Calculated properties

Crystal & Symmetry & Case & Functional & Remark & Result \\
\hline
slab of Si(111) whose top-layer atoms are each capped with one H & - & etch step (*Si)SiHCl2 → *SiH + SiCl2(g) (SiCl2 leaving), periodic slab with a lateral area of 1.15 nm² & rev-vdW-DF2//r2SCAN+rVV10 & r2SCAN+rVV10 missed its lab check on barriers & reaction barrier 1.83 eV; backward activation energy E$_a$,b (adsorbed products as reference) 0.43 eV; overall energy barrier (largest increase from any state to a subsequent one, including desorption) 1.83 eV \\
Ga-for-W substitution in a freestanding 2H-phase WSe$_2$ monolayer & - & - & rev-vdW-DF2 & such values missed their lab check & (0/+1) defect level above the top of the valence band -0.05 eV; (0/+1) defect level below the bottom of the conduction band 1.65 eV; charge-state transition energy E(+1/0) on the absolute vacuum scale -5.37 eV; (-1/0) defect level above the top of the valence band 0.85 eV; (-1/0) defect level below the bottom of the conduction band 0.75 eV; charge-state transition energy E(0/-1) on the absolute vacuum scale -4.46 eV \\
(2×2)-O/Ru(0001) (0.25 ML, hcp hollow) & - & surface Ru atom (bonded to 9 Ru, and to O of the adsorbate; 1.2 Å below the adsorbate-free surface's top heavy atom) beside intact adsorbed tBuCOOH, surface coverage 0.99 nm⁻² & RPBE ΔSCF on r2SCAN+rVV10 geometries & its lab check passed, but had no case like this & Fermi-referenced Ru 3d5/2 XPS binding energy calibrated to a single measured peak 279.78 eV; Ru 3d5/2 core-level shift with respect to the substrate line -0.22 eV \\
dissociation of adsorbed HN(CH$_3$)$_2$ into adsorbed N(CH$_3$)$_2$ and H on the Co/Si-terminated CoSi(100) surface & - & - & r2SCAN+rVV10//rev-vdW-DF2 & not checked against measurements; the slab's lower magnetic state isn't used & reaction energy relative to isolated adsorbed species, without coadsorbate interactions 0.14 eV \\
gas-phase reaction GeMe3(iBu) → GeMe3 + iBu & - & - & a collision-limit estimate on PBE0-D3(BJ) & not checked against measurements & log10 k$_∞$ (s⁻¹), upper bound, 200 °C -14.4; log10 k$_∞$ (s⁻¹), upper bound, 300 °C -8.4; log10 k$_∞$ (s⁻¹), upper bound, 400 °C -4.2 \\
gas-phase dissociation allyl → C2H3 + CH2 & - & parent molecule: allyl radical & r2SCAN-D4//ωB97X-D3(BJ) & not checked against measurements & bond dissociation energy D_0 5.15 eV \\
the aqueous cleavage of the Si-O bond of Si(OH)3-OSiH3 (a cluster model of SiO2) by OH⁻ & - & 3 further explicit waters, etchant at 1 mol/L, associative path & ωB97M-V/SMD//B3LYP-D4 & this method missed its lab check & gas-phase electronic term ΔE‡_gas of the Gibbs energy of activation at 25 °C 28.3 kJ mol⁻¹; implicit solvation contribution to the free energy barrier at 25 °C 23.1 kJ mol⁻¹; vibrational zero-point term in the activation Gibbs energy at T = 25 °C -1.5 kJ mol⁻¹; thermal enthalpy correction to ΔG‡ (excluding ZPE) at 25 °C -2.6 kJ mol⁻¹; entropy term (-TΔS) of the free energy barrier at 25 °C 8.1 kJ mol⁻¹ \\
low-density amorphous InGaZnO$_4$ (5.24 g/cm³) & - & O atom (neighbours Zn at 2.00 Å (which has 4 O), Zn at 2.02 Å (4 O), Zn at 2.08 Å (4 O), In at 2.15 Å (5 O); 2.62 Å from the defect) at interstitial H (charge -1; as H on metal; nearest metals Zn at 1.8 Å, In at 1.9 Å, Zn at 2.7 Å, Ga at 2.7 Å and In at 2.8 Å) & HSE06 ΔSCF on r2SCAN geometries & not checked against measurements; a learned potential made the glass; usually not the lowest form at this charge; includes a lasting rearrangement of the glass; without the cell's charged background, about 0.2 eV higher per unit of positive charge & O 1s BE shift vs. mean O BE of the defect-free film -0.75 eV \\
amorphous HfO$_2$ surface at a coverage of 6.7 OH per nm² & - & surface O atom (bonded to Hf, and to Mo of the adsorbate; accepting an H bond from O; level with the adsorbate-free surface's top heavy atom) beside reacted MoOCl4 (split into Cl3MoO (on O) and Cl (on Hf)), surface coverage 0.84 nm⁻² & r2SCAN+rVV10 & one small patch, and a learned potential made the glass; other products may be lower & O-Hf bond distance 2.15 Å; r(O_surf–Mo_ads) 1.83 Å; d(H···A) of the H-bond accepted from O 1.49 Å \\
a-SiO$_2$ surface with OH coverage of 4.1 nm⁻² & - & etch step (*O)3SiF + CH2F2(g) → (*O)2SiF2 + *OCH2F (CH2F2 breaking the Si-O back bond), Si center, neighbors before reaction F (1.58 Å), O (1.60 Å), O (1.61 Å) and O (1.63 Å), scission of the 1.63 Å bond, 1.45 nm² cell & r2SCAN+rVV10 & this method missed its lab check on barriers; a lower path may exist; one patch of a glass that a learned potential made; one site of one small amorphous model; the reference surface relaxed to a lower form; the surface is metastable, as it has a lower form & E$_{act}$ (adsorbed reactants → TS) 2.52 eV; transition-state energy relative to the separated reactants 2.10 eV; backward activation energy E$_a$,b 3.47 eV; overall energy barrier (largest rise from any state to a later one) 2.52 eV \\
thermal ALD of NbSi2 on Si-terminated NbSi2(10-12) from NbBr5, then Si2Cl6, then H2 & - & doses: 10 Pa for 2 s then 100 Pa for 10 s then 100 Pa for 10 s, with 5 s purges & a mean-field microkinetic model on optB88-vdW//rev-vdW-DF2 (worse than guessing on published processes) & this model missed its lab check; some by-products' volatility is assumed; saturation is unsure, as dense layers rebuild the surface; no growth of NbSi2; that may be false, as this functional puts deposition too far uphill; not yet steady; the outcome rests on a by-product's vapour pressure, which is very unsure & net GPC (Nb, 100 °C) 0.00 atoms/nm²; net GPC (Si, 100 °C) -0.038 atoms/nm² \\
O penetration into Al$_3$Sc(111) (Al/Sc termination) & - & 1.1 O nm⁻², initial state: lowest-energy site ≤ 2.15 Å deep, final state: lowest-energy site 2.15–4.3 Å deep & BEEF-vdW on rescaled rev-vdW-DF2 geometries & not checked against measurements & overall energy barrier without zero-point correction 0.43 eV \\
gaseous Sn(dmamp) & - & name: (1-dimethylamino-2-methyl-2-propoxo)tin & ωB97M-V//ωB97X-D3(BJ) & not checked against measurements & vertical ionization potential 5.47 eV; first adiabatic ionization energy 5.32 eV; AEA with rearrangement upon electron attachment 0.42 eV; VDE of the rearranged anion 1.06 eV \\
layered hexagonal (held flat) GaN with Be on 18.8% of the cation sites and compensating vacancies on 6.25% of the N sites & - & stress-free, one quasi-random Ga39Be9N45 cell & r2SCAN+rVV10 & - & CN_eff(Ga) 3.8; average length of bonds to Ga 1.951 Å; CN_eff(Be) 2.9; average length of bonds to Be 1.720 Å; CN_eff(N) 3.5; average length of bonds to N 1.888 Å \\
amorphous Al2O3 with 7.2 OH per nm² & - & reaction O-[C3H9Si]* + MoO2Cl2 → O-MoOCl2(O[C3H9Si])* at a full inhibitor layer of chlorotrimethylsilane (bound by SiMe3Cl + H* → SiC3H9* + HCl; 2.7 per nm²), 1.11 nm² cell, gas at 10 Pa & transition-state theory on HSE06-D3(BJ)//r2SCAN+rVV10 & not checked against measurements; one patch of a glass that a learned potential made; the slab has a lower form; with estimated vibrations & log10(k/s⁻¹) from the adsorbed state at 400 °C 1.3 \\
Ga-O bond-breaking reaction in wet etching of Ga silicate (cluster model [Ga(OH)$_3$-OSi(OH)$_3$]⁻) by aqueous HCl & - & 3 additional explicit water molecules, 1 M preassociated etchant, incoming ligand binds to the metal first & PBE0-D3(BJ)/SMD//B3LYP-D4 & this method missed its lab check; the change with temperature is unreliable; the metal has fewer neighbors than in many solids, so may react far more easily than its film; the metal may hold too few waters; ωB97M-V's barriers on metals are below measured ones; forms with a further bridge, which can be much lower, were left out & log10 of the pseudo-first-order Eyring rate constant per bond in s⁻¹ at 80 °C and 1 mol/L preassociated etchant 6.3 \\
amorphous In-Ga-Zn oxide (In:Ga:Zn = 4:2:3) & - & H atom (neighbours Zn at 1.72 Å (which has 4 O), In at 2.38 Å (5 O); nearest O at 2.33 and 2.63 Å) with the most spin in its sphere at interstitial H (charge 0; as H on metal; nearest metals Zn at 1.7 Å, In at 2.4 Å, Zn at 3.0 Å, In at 3.2 Å and Zn at 3.2 Å) & LAK on r2SCAN geometries & a learned potential made the glass; the structure isn't a minimum in HSE06; this form is never the stable one in HSE06 & N$_s$↑ − N$_s$↓ in the atom's PAW sphere 0.219 electrons \\
Mo & Im$\bar{3}$m & CTB on (112) & PBEsol on r2SCAN geometries & not checked against measurements & fault energy per unit area 586 mJ/m² \\
polar orthorhombic (Pca21) ZrO2 with Bi on 6.25% of the cation sites and compensating vacancies on 1.56% of the O sites & - & stress-free, one quasi-random Zr30Bi2O63 cell & r²SCAN & not checked against measurements & VRH bulk modulus 189 GPa; VRH shear modulus 96 GPa \\
HfO$_4$Zr & Cmmm & In$_{Zr}$ defect & HSE06 & a lower state may be missing; a charge may not be stable; not checked against measurements & zero-phonon energy for electron capture at a centre of charge 0 4.93 eV; lattice reorganization energy λ (e⁻ capture, initial q = 0) 1.52 eV; mean phonon energy ħω for electron capture at q = 0 48 meV; lower bound on the Huang–Rhys factor S for electron capture in charge state 0 31.7; classical NMP barrier (e⁻ capture, initial charge state 0) 1.91 eV; PL peak position for radiative electron capture by the 0 charge state 3.41 eV \\
GeCl$_4$(ads) on β-Si$_3$N$_4$(0001), surface termination 6.0 NH$_2$/nm² + 6.0 NH/nm² & - & undissociated, 0.67 molecules/nm² & r2SCAN+rVV10 & not checked against measurements; a bond of the surface opens & adsorption energy, defined as E(adsorbate/surface) − E(surface) − E(free adsorbate) -0.60 eV \\
Si-terminated fluorite CoSi2(100) with a flat, clean surface & - & primitive surface cell & r²SCAN & the bare face reconstructs in a wider cell & change in the topmost interlayer distance, relative to its unrelaxed value -2.8 % \\
amorphous InGaZnO_x (In/Ga/Zn molar ratio 2/2/1) & - & O atom (bonded to 2 In and 1 Ga; to 2 In and 2 Ga without the defect; 2.91 Å from the defect) at interstitial H (charge -1; as a hydroxyl; nearest metals In at 2.6 Å, Ga at 2.7 Å, In at 2.8 Å, In at 2.9 Å and In at 2.9 Å) & r²SCAN & not checked against measurements; a learned potential made the glass; the structure isn't a minimum in HSE06; metals trap two of the electrons, and in HSE06 such forms are almost never as stable as charge +1; includes a lasting rearrangement of the glass; without the cell's charged background, about 0.2 eV higher per unit of positive charge; with the core hole its sign may differ & initial-state oxygen 1s core-electron binding energy minus its mean value in the film without defects -0.26 eV; O 1s binding energy shift without final-state effects, relative to the same atom in the absence of the defect -0.41 eV \\
reaction Zn(CF$_3$)(g) + e⁻ → Zn(g) + CF$_3$⁺(g) + 2e⁻ & - & - & CCSD(T)//ωB97X-D3(BJ) & not checked against measurements & thermodynamic threshold energy at 0 K 9.80 eV \\
amorphous-phase Ga$_2$O$_3$ & - & Ga atom (with a share of the trapped electrons; neighbours O at 1.88, 1.94 and 1.95 Å; nearest metal Ga at 2.43 Å; 3.97 Å from the defect) at interstitial H (charge -1; as a hydroxyl; nearest metals Ga at 2.4 Å, Ga at 2.4 Å, Ga at 2.5 Å, Ga at 2.8 Å and Ga at 3.2 Å) & LAK ΔSCF on r2SCAN geometries & not checked against measurements; a learned potential made the glass; metals trap two of the electrons, and in HSE06 such forms are almost never as stable as charge +1; includes a lasting rearrangement of the glass; without the cell's charged background, about 0.2 eV higher per unit of positive charge & Ga 2p BE shift vs. mean Ga BE of the defect-free film -0.88 eV \\
RP Sr$_2$TiO$_4$ & - & single-domain (001) film, -0.5% epitaxial strain, I4/mmm phase, parent Ruddlesden-Popper axes a ≤ b, T = 0 K, fixed strain & LDA & the same calculation in r2SCAN+rVV10 missed its lab check & average total (electronic + ionic) dielectric constant 44.5; static dielectric constant ε$_s$ normal to the film plane 19.1; static dielectric constant ε$_0$ in the a direction 57.1; ε$_b$(0) 57.1; total (ionic + electronic) dielectric constant in the c direction 19.1 \\
formation of the P(OH)⁺/H⁻ ion pair in electron collisions with free PH(OH) molecules & - & - & B2GP-PLYP-D3(BJ)//ωB97X-D3(BJ) & not checked against measurements & thermodynamic threshold energy at 0 K 10.92 eV \\
Sn-doped m-HfO$_2$ (P21/c), 18.8 cat% Sn & - & zero pressure, one Hf$_{26}$Sn$_6$O$_{64}$ SQS & r2SCAN+rVV10 & - & CN_eff(Sn) 6.3; average length of bonds to Sn 2.098 Å; CN_eff(Hf) 6.6; average length of bonds to Hf 2.123 Å; CN_eff(O) 3.4; average length of bonds to O 2.121 Å \\
gaseous Al(NMe2)2⁻ & - & singlet, anion of: bis(dimethylamido)aluminium & ωB97X-D3(BJ) & - & Al–N distance (center to ligand) 1.888 Å; N–Al–N angle 100 deg \\
Co$_2$(CO)$_8$ adsorbate on the clean (111) surface of copper & - & undissociated, 1.14 molecules/nm² & r2SCAN+rVV10 & at best metastable, as a reacted form is lower in r2SCAN+rVV10 & deformation energy of the surface 0.21 eV; ΔE$_{def}$ of the adsorbate 3.25 eV; interaction energy of adsorbate and substrate frozen in their adsorbed geometries -5.09 eV; nonlocal dispersion component of E$_{ads}$ -1.23 eV \\
isolated copper atom on a free-standing hexagonal BN monolayer with a quadruple vacancy, formed by removing one N atom and the three atoms bonded to it & - & - & r2SCAN+rVV10 & this method missed its lab check & binding energy at the most stable site, relative to the free atom (positive = bound) 5.87 eV; relative energy of the deepest site (zero: Cu atom in its bulk) -1.73 eV; energy relative to an adatom on the pristine sheet at its deepest site -5.28 eV \\
clean NiSi(010) slab (Miller indices referred to the Pnma cell with b shortest) & - & S atom (in F3S; bonded to 3 F, and to Ni of the surface) of reacted SF6 (split into F3S (on Ni) and 3 × F (on Si)), surface coverage 0.89 nm⁻² & r2SCAN ΔSCF on r2SCAN+rVV10 geometries & not checked against measurements; the thin slab distorts; the surface is metastable, as it has a lower form; other products may be lower & S 2p3/2 binding energy shift relative to S bonded to 6 F in gas-phase SF$_6$, with the work function of the adsorbate-free surface added -7.82 eV; S 2p3/2 BE shift due to initial-state effects, relative to S with bonds to 6 F in SF$_6$ vapor, with the adsorbate-free surface's WF added -3.22 eV; core-hole relaxation component of the sulfur 2p3/2 binding energy shift relative to S bonded to 6 F in an isolated SF$_6$ molecule, vacuum-aligned by adding the work function of the adsorbate-free slab -4.60 eV \\